Calculations on Pb2MgSi2O7 in P-42_1m with WC (remark: doubtful: it includes the strain energy of another functional's geometry) yield a formation energy from the elements of -2.3 eV atom⁻¹. With DFT (PBEsol), we obtain for Zr2TeSe in P-6m2 a volume per atom of 21 Å^3/atom. Calculations on TiNiAl4 in I2_12_12_1 with DFT (PBEsol) yield a volume per atom of 15 Å^3/atom. Calculations on Ta4VMo in Amm2 with TM yield a volume per atom of 17 Å^3/atom. Calculations on C10H6N4O4 in Fmmm with rVV10 (remark: doubtful) yield a m_e* of 1.46 m_0. With PBEsol+DMFT, we obtain for Nb4O5 in P4_2/nmc (under biaxial strain of -2.4% in the (110) plane) a max. long-lived d moment (PM state) of 0.074 μB, a max. d-shell μ_inst of 1.575 μB and an effective mass enhancement of 1.131. Calculations on YbCuIn5 in P4/mmm with DFT (PBEsol) yield a mass per unit volume of 8.567 g cm⁻³, a mean NN distance of 2.874 angstrom, a lattice constant a of 4.639 angstrom, a cell parameter along the c axis of 7.302 angstrom and a mean Cu-site bond distance (CN = 8) of 2.755 angstrom. With DFT (PBEsol), we obtain for RuBi2O6 in C2/m (under biaxial strain of +0.8% in the (100) plane) an average DOS within approximately ±0.4 eV of the Fermi level of 0.345 states/eV per atom, an energy relative to the unstrained structure of 1.118 meV/atom and a direction-averaged in-plane stress σ_ip (positive for tension) of 1.939 GPa. Calculations on CS2 in Pbcn with vdW-DF3-opt2 (remark: doubtful) yield a m_e* of 1.71 m_0. Calculations on TaWIrNi5 in Amm2 with MACE-MPA-0 (machine-learned potential) yield a formation energy from the elements of -0.3 eV atom⁻¹. With DFT-LDA, we obtain for Fe6ZrGe4 in R-3m (FM configuration) an average DOS within approximately ±0.4 eV of the Fermi level of 1.099 states/eV per atom, a spin polarization near the Fermi level of -44.14 % and a maximum spin magnetic moment on a single atom of 1.526 μB. With DFT (r2SCAN), we obtain for Sn3Pb5O8 in I4mm a volume per atom of 20 Å^3/atom. Calculations on CrSiSe3 in R-3 with mBJ (remark: doubtful) yield a m_e* of 0.89 m_0. In experiments on unstrained PbO2 (β, P42/mnm), the optical gap is 1.7 eV. With hybrid DFT (HSE06), we obtain for beta-PbO2 (under biaxial strain of +1% in the (001) plane) a calculated VBM–CBM gap of 0.2 eV. With DFT (PBEsol), we obtain for Hf4Zn2In5 in P2/m a formation energy from the elements of -0.2 eV atom⁻¹. Calculations on Nb8Sn3AuC4 in Imm2 with hybrid DFT (HSE06) yield a volume per atom of 15 Å^3/atom. Calculations on NbV3Mo2Si2 in Pmm2 (uniaxial [010] strain of +0.5%) with hybrid DFT (HSE06) yield a calculated VBM–CBM gap of 0.0 eV. With PET-OMAD-S (machine-learned potential), we obtain for Nb6V in R-3 a Voigt–Reuss–Hill shear modulus of 20.87 GPa, an E_Hill of 59.80 GPa, a second-order elastic constant C11 of 173.9 GPa, a second-order elastic constant C12 of 131.4 GPa, a second-order elastic constant C13 of 140.2 GPa and a second-order elastic constant C33 of 165.2 GPa. With DFT-LDA, we obtain for InAlTe2 in I4/mcm a volume per atom of 29 Å^3/atom. Calculations on NO2 in P-1 (at 3 GPa) with r²SCAN+D3(BJ) yield a calculated minimum direct energy gap of 2.540 eV. Calculations on Li7Al in P-1 with HISS yield a volume per atom of 19 Å^3/atom. With hybrid DFT (HSE06), we obtain for GdCoPbSi2 in Aem2 (external pressure of 5 GPa) a volume per atom of 18 Å^3/atom. Calculations on EuCo4P3 in P4/mmm (under biaxial strain of -1% in the (001) plane) with DFT (r2SCAN) yield an average DOS within approximately ±0.2 eV of the Fermi level of 0.468 states/eV per atom, a spin polarization near the Fermi level of 18.81 %, a maximum spin magnetic moment on a single atom of 6.788 μB, an energy relative to the unstrained structure of 2.909 meV/atom and a direction-averaged in-plane stress σ_ip (positive for tension) of -3.296 GPa. With MACE-MPA-0 (machine-learned potential), we obtain for Pb2HfTiO6 in P4/mmm a lowest optical-branch frequency at the BZ center (negative for an imaginary mode) of -200.6 cm^-1.